Computed values

Compound & Space group & System & Method & Remark & Result \\
\hline
As4SiSnZn2 & #121 & - & HSE06 + spin-orbit coupling & - & intrinsic electrical conductivity in the a direction divided by the relaxation time at 600 K 0.0053 ×10¹⁸ per Ω m s; intrinsic electrical conductivity in the a direction divided by the relaxation time at 900 K 0.11 ×10¹⁸ per Ω m s; σ_c/τ (undoped, 600 K) 0.0034 ×10¹⁸ per Ω m s; σ_c/τ (undoped, 900 K) 0.066 ×10¹⁸ per Ω m s \\
melilite-type Ca2Ge2O7Zn & - & - & DFT (r2SCAN) & has imaginary modes; without LO-TO splitting & top zone-centre optical mode 858 cm^-1 \\
wurtzite-kesterite Cu2S4SiZn & - & - & DFT (r2SCAN) & - & average on-site harmonic force constant for copper 65 N/m; average on-site harmonic force constant for zinc 109 N/m; average on-site harmonic force constant for silicon 282 N/m; average on-site harmonic force constant for sulfur 176 N/m \\
AgAlO4Si & #82 & holes & HSE06 + spin-orbit coupling & The holes are so heavy that they may hop rather than move in bands, which the calculation assumes & Seebeck coefficient (1e+18 cm⁻³ doping, 900 K) 854 uV/K; Seebeck coefficient (1e+19 cm⁻³ doping, 900 K) 656 uV/K; Seebeck coefficient (1e+20 cm⁻³ doping, 900 K) 457 uV/K; Seebeck coefficient (1e+21 cm⁻³ doping, 900 K) 256 uV/K \\
KNaO & #129 & electrons & HSE06 + spin-orbit coupling & - & maximum S²σ/τ at 300 K 2.6 ×10¹⁰ W/(m K² s); maximum S²σ/τ at 600 K 7.1 ×10¹⁰ W/(m K² s); maximum S²σ/τ at 900 K 13 ×10¹⁰ W/(m K² s) \\
AgAuTeS3 & P21/m & - & DFT (r2SCAN) & - & 1D u_rms(Ag) at 0 K 0.052 Å; 1D u_rms(Au) at 0 K 0.034 Å; 1D u_rms(Te) at 0 K 0.041 Å; 1D u_rms(S) at 0 K 0.053 Å \\
Sn3Se2S2 & C2/m & - & r²SCAN+rVV10 & - & average phonon frequency of the Sn atoms 105 cm^-1; average phonon frequency of the Se atoms 137 cm^-1; average phonon frequency of the S atoms 228 cm^-1 \\
Cs2HgSe2 & #55 & - & hybrid DFT (HSE06) & - & ε_∞ 3.82; real part of the refractive index 1.95; linear birefringence 0.324; normal-incidence reflectance below the band gap 0.104; electronic dipole polarizability 23.1 Å³ per formula unit \\
AlN3SiSr & #4 & - & DFT (r2SCAN) & signs depend on the cell's orientation & e34 0.27 C/m2; e36 -0.30 C/m2 \\
F6SrW & #2 & - & r²SCAN+U & - & cell volume per atom 15.6 Å3/atom \\
NiAs-type ScTe & - & Sc 2p core level, reference: scandium, in space group 194 & DFT (r2SCAN) & - & core-level binding energy referenced to the Fermi level 399.07 eV; core-level shift (CLS) 0.77 eV; core-level binding energy shift due to initial-state effects 1.14 eV; final-state screening contribution to the chemical shift -0.37 eV \\
Ga2Al2GeO8 & C2/m & - & DFT (r2SCAN) & - & E_form -2.50 eV per atom \\
RbCu2TaTe4 & Ama2 & - & r²SCAN and r²SCAN+rVV10 & - & ε_∞ 6.90; ε_0 − ε_∞ 2.69; real part of the refractive index 2.63; linear birefringence 0.212; normal-incidence reflectance below the band gap 0.201; electronic dipole polarizability 39.1 Å³ per formula unit \\
Er2O7Sn2 & #227 & at 300 kelvin & DFT (r2SCAN) & - & cubic anharmonic force as a percentage of the harmonic force at classical thermal displacements 13; percentage contribution of four-phonon processes to the scattering of heat-carrying phonons 16; Wigner coherence term as a percentage of total κ_L 18 \\
rock-salt KCl & Fm-3m & - & r²SCAN+rVV10 & - & specific heat at constant volume at 298 K 0.648 J/g·K \\
perovskite CrInO3 & - & at 600 kelvin & r²SCAN+U & - & cubic anharmonic force as a percentage of the harmonic force at classical thermal displacements 20; percentage contribution of four-phonon processes to the scattering of heat-carrying phonons 22; Wigner coherence term as a percentage of total κ_L 31 \\
FeSi-type RuSi & P213 & - & DFT (r2SCAN) & - & ε(0) 49.8 \\
H5La2 & #141 & electrons & HSE06 + spin-orbit coupling & - & Seebeck coefficient (1e+18 cm⁻³ doping, 600 K) -7 uV/K; Seebeck coefficient (1e+19 cm⁻³ doping, 600 K) -7 uV/K; Seebeck coefficient (1e+20 cm⁻³ doping, 600 K) -8 uV/K; Seebeck coefficient (1e+21 cm⁻³ doping, 600 K) -12 uV/K \\
Ge2O6Ti & #15 & - & DFT (r2SCAN) & - & rms deviation of oxygen atoms from their equilibrium positions along one axis at 0 K 6.1 pm; rms deviation of oxygen atoms from their equilibrium positions along one axis at 300 K 11.0 pm; rms deviation of titanium atoms from their equilibrium positions along one axis at 0 K 3.9 pm; rms deviation of titanium atoms from their equilibrium positions along one axis at 300 K 7.3 pm; rms deviation of germanium atoms from their equilibrium positions along one axis at 0 K 3.7 pm; rms deviation of germanium atoms from their equilibrium positions along one axis at 300 K 8.0 pm \\
Mo2SSe3 & #156 & - & r²SCAN+rVV10 & - & ∂P_a/∂T at constant strain at 300 K 1.8 MPa/K; compressive thermal stress along b per unit temperature rise in a fixed cell at 300 K 1.8 MPa/K; c-axis thermal pressure coefficient at 300 K 0.62 MPa/K \\
CoO6Sr2Ta & #225 & - & hybrid DFT (HSE06) & - & ε_∞ 4.86; real part of the refractive index 2.20; linear birefringence 0.000; normal-incidence reflectance below the band gap 0.141; electronic dipole polarizability 15.8 Å³ per formula unit \\
Ba2O6OsSm & #225 & - & hybrid DFT (HSE06) & - & ε_∞ 4.78; real part of the refractive index 2.19; linear birefringence 0.000; normal-incidence reflectance below the band gap 0.139; electronic dipole polarizability 20.2 Å³ per formula unit \\
As4Cu2Sr3Zn2 & #164 & at 300 kelvin & DFT (r2SCAN) & - & median speed of the phonons responsible for heat conduction along the easiest heat-flow direction 1.7 km s⁻¹; median phonon scattering time for heat-carrying modes in the direction of best heat conduction 11 ps \\
Li3VO4 & Pmn21 & - & DFT (r2SCAN) & - & ε_∞ 3.06; ε_0 − ε_∞ 3.45; real part of the refractive index 1.75; linear birefringence 0.049; normal-incidence reflectance below the band gap 0.074; electronic dipole polarizability 8.15 Å³ per formula unit \\
Rb2KInF6 & Fm-3m & holes & r²SCAN + spin-orbit coupling & - & maximum S²σ/τ at 300 K 35 ×10¹⁰ W/(m K² s); maximum S²σ/τ at 600 K 37 ×10¹⁰ W/(m K² s); maximum S²σ/τ at 900 K 32 ×10¹⁰ W/(m K² s) \\
KCuF3 & P4/mbm & - & DFT (r2SCAN) & - & average phonon frequency of the K atoms 124 cm^-1; average phonon frequency of the Cu atoms 222 cm^-1; average phonon frequency of the F atoms 253 cm^-1 \\
SbTi3 & #223 & - & DFT (r2SCAN) & - & vib. free energy (50 K) 34 meV atom⁻¹; vib. free energy (100 K) 31 meV atom⁻¹; vib. free energy (200 K) 15 meV atom⁻¹; vib. free energy (298 K) -11 meV atom⁻¹; vib. free energy (600 K) -135 meV atom⁻¹; vib. free energy (1000 K) -358 meV atom⁻¹ \\
AgMgZnF6 & C2/c & - & DFT (r2SCAN) & - & vib. free energy (50 K) 49 meV atom⁻¹; vib. free energy (100 K) 47 meV atom⁻¹; vib. free energy (200 K) 35 meV atom⁻¹; vib. free energy (298 K) 13 meV atom⁻¹; vib. free energy (600 K) -91 meV atom⁻¹; vib. free energy (1000 K) -287 meV atom⁻¹ \\
GeIrNd & #62 & - & DFT (r2SCAN) & - & superconducting transition temperature for μ* = 0.10 without 4f moments 2.9 K; superconducting transition temperature for μ* = 0.16 without 4f moments 1.3 K \\
Cl3H3NSc & #2 & electrons & r²SCAN + spin-orbit coupling & The electrons are so heavy that they may hop rather than move in bands, which the calculation assumes & Seebeck coefficient (1e+18 cm⁻³ doping, 900 K) -809 uV/K; Seebeck coefficient (1e+19 cm⁻³ doping, 900 K) -611 uV/K; Seebeck coefficient (1e+20 cm⁻³ doping, 900 K) -412 uV/K; Seebeck coefficient (1e+21 cm⁻³ doping, 900 K) -215 uV/K \\
BaCoO5Sr2 & #140 & - & r²SCAN+U & - & 1D u_rms(Ba) at 0 K 0.038 Å; 1D u_rms(Sr) at 0 K 0.040 Å; 1D u_rms(Co) at 0 K 0.038 Å; 1D u_rms(O) at 0 K 0.066 Å \\
PSb3Sn2Zn2 & #5 & at 600 kelvin & r²SCAN+rVV10 & - & heat-carrier mean free path (median) 83 nm; median velocity of the phonons responsible for heat conduction 2.1 km s⁻¹; median heat-carrier lifetime 39 ps \\